1. Ge impurity in strained Si(001) under Cl (ε = +1.5%, Δμ_Cl = −0.04 eV): VASP (PBE) γ 0.365 J m-2, mean surface stress 0.130 N/m, margin to a phase boundary 0.84 eV, energy change upon segregation ΔE_seg -0.0500 eV